Task: estimate the r2SCAN+rVV10 result for the (11-20) facet of CoSnMgF6 [No. 149] (5.3 Å thick) (remark: doubtful: it includes the strain energy of another functional's geometry).
Answer: surface energy 0.50 J/m2

Task: estimate the r2SCAN+D3(BJ) result for an ultrathin sheet of Pt3TeS2Se3 [No. 8] (2-layer-thick film).
Answer: mean distance to the nearest neighbour 2.468 Å, height between the outermost atoms 8.285 Å and mean spacing of the layers 5.454 Å

Q: What does r2SCAN meta-GGA give for Mg2CaP2O8 [No. 147]?
A: The volume is 13.4 Å³/atom.

Task: estimate the DFT (PBEsol) result for the (001) facet of BeRbI3 [No. 12] (6.0 Å thick).
Answer: calculated smallest direct gap 4.135 eV

Task: estimate the optB88-vdW result for the (110) facet of MoNb2Ti [No. 225] (6.8 Å thick).
Answer: density of states within about 0.2 eV of the Fermi level 1.456 states/eV per atom

Task: estimate the r2SCAN-L result for Sn3HfS7Se [No. 160].
Answer: calculated widest gap near the Fermi level 0.869 eV and calculated gap between filled and empty levels 0.869 eV

Task: estimate the HSE06 hybrid DFT result for an ultrathin sheet of γ-PdCl2 (layer count 1).
Answer: electron affinity 5.22 eV

Task: estimate the HSE06 hybrid DFT result for a (010)-oriented film of Pt5Mo (≈12 Å thick, Pt → Ir substitution at the outermost Pt sites).
Answer: work function 5.16 eV

Task: estimate the MS-B86bl result for substitutional Cu on the Co site (site 3 of 3) in Co3FeB4 [No. 6] (Cu doping level: 8.33%).
Answer: density of states within about 0.4 eV of the Fermi level 0.387 states/eV per atom, spin polarisation near the Fermi level -15.85 %, net spin moment of the cell 3.384 μB and largest spin moment on one atom 1.275 μB

Task: estimate the r2SCAN meta-GGA result for a neutral missing Ti atom in WTi2 [No. 164] (supercell of 27 atoms, under titanium-rich conditions).
Answer: defect formation energy 2.89 eV

Q: What does r2SCAN+rVV10 give for the (10-10) surface of IrRh2CoAl4 [R-3m] (4.8 Å film) (remark: doubtful: it includes the strain energy of another functional's geometry)?
A: The surface energy is 2.64 J/m2.

Q: What does r2SCAN meta-GGA give for the (11-20) facet of Na2K3RbAs2 [No. 156] (5.3 Å thick)?
A: The surface energy is 0.25 J/m2.

Q: What does r2SCAN meta-GGA give for a neutral native Sb interstitial in Al3In3As4Sb2 [No. 8] (36-site supercell)?
A: The largest shift of a host atom is 1.588 Å.

Q: What does r2SCAN+D3(BJ)-ATM give for the (101) facet of AlCu4Sc5 [No. 123] (12.6 Å thick)?
A: The surface energy is 1.92 J/m2.

Q: What does DFT (PBEsol) give for Ru substituting for Ni in Ni3Si [Pm-3m] (1 in 24)?
A: The substitution energy is 1.05 eV.

Task: estimate the DFT (PBEsol) result for Ge substituting for Si in CoPdSi [P4/nmm] (1 in 8).
Answer: density of states within about 0.4 eV of the Fermi level 0.887 states/eV per atom

Task: estimate the r2SCAN meta-GGA result for ZrHf4C5 [No. 139].
Answer: lattice constant a 3.293 Å and lattice constant c 23.26 Å

Task: estimate the SOGGA result for Zr2Sc2N3 [No. 12] (remark: doubtful: it includes the strain energy of another functional's geometry).
Answer: energy of formation -1.76 eV/atom

Q: What does r2SCAN+D3(BJ) give for substitutional Bi on the Re site (next to 4 S and 2 Se) in ReMoS3Se [No. 25] (1 out of 4)?
A: The substitution energy is 2.96 eV.

Q: What does r2SCAN+rVV10 give for substitutional Sn on the Bi site in AlBiF6 [No. 148] (1 out of 4)?
A: The net spin moment of the cell is 1 μB and the largest spin moment on one atom is 0.304 μB.

Q: What does r2SCAN meta-GGA give for substitutional Pb on the Bi site in kusachiite (CuBi2O4) (1 out of 8) (remark: not the ground state)?
A: The net spin moment of the cell is 3 μB and the largest spin moment on one atom is 0.583 μB.

Q: What does r2SCAN+D3(BJ) give for substitutional S on the N site (site 2 of 3) in Al2B4N5P [No. 1] (1 out of 15)?
A: The net spin moment of the cell is 1 μB and the largest spin moment on one atom is 0.232 μB.

Task: estimate the sX-LDA result for Cu2Ga2SeTe3 [Cm].
Answer: calculated band gap 0.51 eV

Task: estimate the DFT (PBEsol) result for SnIn2PdPt2Y3 [No. 38].
Answer: volume 20.9 Å³/atom

Task: estimate the PET-OMAD-S+D3(BJ) (machine-learned potential) result for an ultrathin sheet of Pt2TiHfSe8 [No. 5] (layer count 1).
Answer: cleavage energy 0.73 J/m2

Q: What does DFT-LDA give for In4Ag [No. 139] (remark: doubtful)?
A: The density of states within about 0.2 eV of the Fermi level is 0.386 states/eV per atom.

Task: estimate the r2SCAN meta-GGA result for substitutional Li on the Ni site (next to 4 Ni and 8 Pt) in Ni3Pt4Cr [No. 12] (1 out of 12).
Answer: lattice constant a 5.419 Å, lattice constant b 5.419 Å, lattice constant c 7.787 Å, mean distance from the doped site to its 12 nearest neighbours 2.671 Å and change in volume per atom 0.041 %

Q: What does r2SCAN meta-GGA give for a neutral missing Ga atom (site 1 of 6) in Ga6P3As2Sb [No. 25] (pure-element reservoirs, 24-atom supercell)?
A: The defect formation energy is 3.78 eV.

Q: What does r2SCAN+rVV10 give for the (010) surface of ScCoP [Pnma] (9.3 Å film)?
A: The work function is 4.00 eV.

Q: What does DFT (PBEsol) give for TiNbMo6 [P4/mmm]?
A: The density of states within about 0.4 eV of the Fermi level is 0.629 states/eV per atom.

Q: What does PET-OMat-S (machine-learned potential) give for the (11-20) facet of ZnKP [No. 187] (10.1 Å thick)?
A: The surface energy is 0.46 J/m2.

Q: What does DFT (PBEsol) give for Pd2Ca3BaO6 [No. 5]?
A: The volume is 14.1 Å³/atom.